DFT results

CrFeB2 [Cmcm] by PET-OMat-S (machine-learned potential) => bulk modulus 239 GPa
LaCo2Ga2 [P4/nmm] by DFT (PBEsol) => bulk modulus 118 GPa
TiW4 intermetallic [I4/m] by EAM (force field) => bulk modulus 246 GPa
BaSrIn2 intermetallic [R3m] by DFT (PBEsol) => bulk modulus 19 GPa
Au4Si2TeSe5 [Cm] by DFT (PBEsol) => bulk modulus 25 GPa
Cs2UO2I4 [C2/m] by MACE-MPA-0 (machine-learned potential) => bulk modulus 10 GPa
CsLaOTe [R3m] by SevenNet-0 (machine-learned potential) => bulk modulus 32 GPa
La2Rh4PtBi3 [P-4m2] by r2SCAN meta-GGA => bulk modulus 111 GPa
BaCa3Se4 (barium calcium selenide) [Imma] by PET-OMAD-S (machine-learned potential) => bulk modulus 46 GPa
MoMnFeZn [F-43m] by DFT (PBEsol) => bulk modulus 243 GPa
C14H20MnN2S10 [P-1] by rVV10 => bulk modulus 13 GPa
MgZn3S2Se2 [Cmm2] by DFT (PBEsol) => bulk modulus 66 GPa
F2MnO2Zn [Cmmm] by rVV10 => bulk modulus 106 GPa
GdSH [P-6m2] by r2SCAN meta-GGA => bulk modulus 94 GPa
MnTiSb2 (manganese titanium antimonide) [P-3m1] by PET-OMat-S (machine-learned potential) => bulk modulus 80 GPa
LiNaAl2Se4 (lithium sodium aluminum selenide) [I-42m], at the lattice parameters of LiAgAl2Se4 by r2SCAN meta-GGA => bulk modulus 50 GPa
HfTi3Bi2P2 (hafnium titanium bismuth phosphide) [P3m1] by PET-MAD-S 1.6 (machine-learned potential) => bulk modulus 109 GPa
CLu5Se4 [I4/m] by SevenNet-0 (machine-learned potential) => bulk modulus 72 GPa
W2VO6 (tungsten vanadium oxide) [P42/mnm] by HSE06 hybrid DFT => bulk modulus 283 GPa
VNi3AlGa intermetallic [P4mm] by PET-OMat-S (machine-learned potential) => bulk modulus 171 GPa
Nb3MoC4 (niobium molybdenum carbide) [I4/mmm], at the lattice parameters of Zr3MoC4 by r2SCAN meta-GGA => bulk modulus 197 GPa
ZrTiCu [P4/nmm] by SevenNet-l3i5 (machine-learned potential) => bulk modulus 112 GPa
Mg3MnO4 [Pmmm] by DFT (PBEsol) => bulk modulus 159 GPa
Ba2RuZnO6 (barium ruthenium zinc oxide) [I4/mmm], at the lattice parameters of Sr2RuZnO6 by SevenNet-0 (machine-learned potential) => bulk modulus 173 GPa